First-principles data

DFT-r2SCAN gives an In atom (bonded to 5 O; 3.68 Å from the defect) at an O vacancy (charge 0; the missing O was bonded to 4 In; nearest metals In at 1.7 Å, In at 2.1 Å, In at 2.2 Å, In at 2.4 Å and Ga at 3.4 Å) in amorphous indium gallium zinc oxide with an atomic ratio of In:Ga:Zn = 3:1:2 (remark: not checked against measurements; a learned potential made the glass; includes a lasting rearrangement of the glass; with the core hole its sign may differ) an initial-state In 1s core-level shift (CLS) from the mean In binding energy in the defect-free film of -0.02 eV and an initial-state ΔBE(In 1s) vs. the same atom without the defect of -0.27 eV. rev-vdW-DF2 predicts that Ir(211) with adsorbed CH3CH2C has a shortest C-Ir distance (adsorbate C, surface Ir) of 2.02 Å, a longest C-C bond length in the adsorbate of 1.53 Å and an intramolecular C–H bond length of the adsorbed species of 1.10 Å. DFT-r2SCAN predicts that (Ca, Si)-codoped w-AlN with Ca on 8.33% and Si on 8.33% of cation sites (single-domain (0001) epitaxial film, +2% biaxial strain, alloy modeled by one Al40Ca4Si4N48 SQS) (remark: not checked against measurements) has a second-order elastic constant C11 of 321 GPa, a second-order elastic constant C12 of 105 GPa, a second-order elastic constant C13 of 106 GPa, a second-order elastic constant C33 of 285 GPa and a second-order elastic constant C44 of 113 GPa. PBEsol (partly with r2SCAN force constants) + T-matrix and Boltzmann transport predicts that a Zn-on-Si substitution in zinc-blende GeSi [F-43m] (modeled as ordered, q = -2 defects at 1E20/cm³, no phonon scattering by electrons or holes) (remark: the same calculation in r2SCAN missed its lab check on dopants that give free carriers; the real, disordered material conducts heat much less well) has a 200 K lattice thermal conductivity of 75.6 W/m·K, a 400 K lattice thermal conductivity of 41.1 W/m·K and a 600 K lattice thermal conductivity of 29.3 W/m·K.